Calculated properties

hydroxylated α-Al2O3(0001) slab carrying 15.3 bridging OH groups per square nanometer of surface, C atom (in C2H6AlO3; bonded to 3 H and Al) of the adsorbed product of the step O-AlMe2* + O3 → O-AlMe(OOOMe)* (earlier: AlMe3 monomer binds at O-H and loses Me as CH4), coverage 0.73 per nm² / r²SCAN+rVV10 (remark: the product may have lower forms) / shortest C–H bond length 1.09 Å / maximum C–H bond length 1.10 Å / bond length d(C-Al) 1.96 Å / Δz above the uppermost heavy atom of the adsorbate-free surface 2.7 Å
reaction RuCp2* → Ru(Cp)* + (Cp)* on Ru(0001) precovered with 7.5 H per nm², 1.59 nm² cell / harmonic transition-state theory on optB88-vdW//rev-vdW-DF2 (remark: the same calculation in rev-vdW-DF2 missed its lab check on clean surfaces' barriers; DFT didn't follow the whole path; may be too fast, as any rise to the separated fragments isn't counted) / lg(k_fwd/s⁻¹) at 200 °C -1.9 / lg(k_fwd/s⁻¹) at 300 °C 0.7 / lg(k_fwd/s⁻¹) at 400 °C 2.5 / log10 of the unblocked reaction probability per gas-surface encounter at 300 °C (no blocking by the layer) -6.7
isolated Ru atom dissolved in borosilicate glass (B/Si = 4/15), charge +1, Fermi level at mid-gap, mean over cells' lowest sites / DD-PBE0 on r²SCAN geometries (remark: not checked against measurements; the glass is a bond-switching model) / dissolution energy with respect to a free Ru atom -1.82 eV
WSi2 [I4/mmm, No. 139], suspended (001)-oriented film, 0.78 nm in thickness,, 6 atomic layers, both faces Si-terminated and cut 1.29 Å above the next W layer / RPBE on rescaled r²SCAN geometries (remark: this method missed its lab check on elements' work functions) / work function Φ 4.45 eV
*AlH2F → *AlH2 + *F on the Al/Co-terminated CoAl(110) facet / harmonic transition-state theory on rev-vdW-DF2 (remark: this method missed its lab check on barriers) / lg(k_fwd/s⁻¹) at 200 °C -2.5 / lg(k_fwd/s⁻¹) at 300 °C 0.0 / lg(k_fwd/s⁻¹) at 400 °C 1.8 / common logarithm of the rate constant of the back reaction in s⁻¹ per site, at 300 °C and unit coverages 12.3 / log10 of the reactive sticking probability at 300 °C 0.0
Be-doped rock-salt MgO (1 Be replacing Mg in 16 formula units), (111) film at +1% biaxial strain, space group Cm, pseudocubic axes a ≤ b ≤ c / PBEsol (remark: the same calculation in PBEsol on the r2SCAN+rVV10 structure missed its lab check) / optical dielectric constant along the a axis 3.21 / relative permittivity at optical frequencies for E ∥ b 3.22 / high-frequency relative permittivity parallel to the c axis 3.22
gas-phase dissociative ionization e⁻ + GaMe2(NMe3) → GaMe2⁺ + NMe3 + 2 e⁻ / B2GP-PLYP-D3(BJ)//ωB97X-D3(BJ) (remark: not checked against measurements) / thermodynamic threshold (T = 0 K) 6.67 eV
gas-phase dissociation AlCpH → AlCp + H / B2GP-PLYP-D3(BJ)//ωB97X-D3(BJ) (remark: not checked against measurements) / D_0 1.11 eV
monoclinic ZrO2, As at the Zr position, charge -1, no free-carrier scattering, 1e20 defects/cm³ / HSE06 (partly with r²SCAN force constants) + T-matrix and Boltzmann transport (remark: the same calculation in r2SCAN missed its lab check on dopants that give free carriers; the defect's scattering is probably a little low; the host's anharmonic force constants fit less well than usual) / mean phonon-defect scattering rate τ⁻¹ at a frequency of 1.5 THz 0.83 ns⁻¹ / mean phonon-defect scattering rate τ⁻¹ at a frequency of 2 THz 2.9 ns⁻¹ / mean phonon-defect scattering rate τ⁻¹ at a frequency of 3 THz 23 ns⁻¹ / mean phonon-defect scattering rate τ⁻¹ at a frequency of 4 THz 58 ns⁻¹ / mean phonon-defect scattering rate τ⁻¹ at a frequency of 6 THz 77 ns⁻¹ / mean phonon-defect scattering rate τ⁻¹ at a frequency of 8 THz 100 ns⁻¹
amorphous InGaZnO4 quenched at 270 K/ps, Ga atom (bonded to 4 O; 3.91 Å from the defect) at an O vacancy holding two H (charge +2; as one H on metal and a hydroxyl; the missing O was bonded to 2 Ga and 1 Zn; nearest metals Ga at 1.8 Å, Zn at 1.9 Å, Ga at 2.4 Å, In at 2.8 Å and Zn at 3.6 Å) / HSE06 on r²SCAN geometries (remark: such values missed their lab check; a learned potential made the glass; includes a lasting rearrangement of the glass; the sign means little, as η is near 1) / C_Q(⁷¹Ga) -6.7 MHz
reaction Ti(CH3CH(CH3)O)2(NH)* + H* → Ti(CH3CH(CH3)O)(NH)* + CH3CH(CH3)OH* on N/Ti-terminated TiN(100) / harmonic transition-state theory on RPBE//rev-vdW-DF2 (remark: the saddle is only one stage's, and another may be higher; DFT didn't follow the whole path) / log10 of the forward rate coefficient in s⁻¹ per surface site at 200 °C, for unit coverages of the reactants -4.8 / log10 of the forward rate coefficient in s⁻¹ per surface site at 300 °C, for unit coverages of the reactants -1.8 / log10 of the forward rate coefficient in s⁻¹ per surface site at 400 °C, for unit coverages of the reactants 0.3
FeSi-type RuSi [P2_13, No. 198], Br at the Si position / r2SCAN / number of unpaired electrons (q = +1) 0.0 / number of unpaired electrons (q = 0) 1 / m_loc(Br), q = 0, PAW-sphere projection 0.01 Bohr magnetons
amorphous In-Ga-Zn oxide (In:Ga:Zn = 5:1:6), O atom (neighbours In at 2.02 Å (which has 5 O), In at 2.19 Å (6 O), In at 2.20 Å (7 O); 2.93 Å from the defect) at an O vacancy (charge +2; the missing O was bonded to 1 In and 3 Zn; nearest metals Zn at 1.8 Å, Zn at 2.4 Å, Zn at 2.5 Å, Zn at 2.9 Å and In at 3.2 Å) / r2SCAN (remark: not checked against measurements; a learned potential made the glass; without the cell's charged background, about 0.2 eV higher per unit of positive charge; with the core hole its sign may differ) / initial-state oxygen 1s core-electron binding energy minus its mean value in the film without defects -0.71 eV / initial-state chemical shift of the O 1s XPS binding energy from the same atom's defect-free value -0.74 eV
an adlayer of PF3 on Ni/Si-terminated NiSi(010) (axes b < a < c), 1.16 nm² cell / r²SCAN+rVV10//rev-vdW-DF2 (remark: not checked against measurements; the surface itself rearranges) / E_ads per adsorbate at 4.3 nm⁻² (average, negative = bound) -1.33 eV / E_ads per adsorbate at 5.2 nm⁻² (average, negative = bound) -1.28 eV
gaseous SeO, name: selenium monoxide / ωB97X-D3(BJ) / Se–O interatomic distance 1.630 Å
the gas-phase oxidative addition RhCl(PF3)2 + Si2H6 → Rh(SiH3)2Cl(PF3)2 / ωB97X-D3(BJ) / Hirshfeld charge of Rh in the first reactant 0.13 e / second-reactant Si-Si bond length for the bond that reacts 2.33 Å / second-reactant Si–Si Mayer bond order for the bond that reacts 0.95 / Hirshfeld charge q(Si) at the reaction centre of the second reactant 0.2 e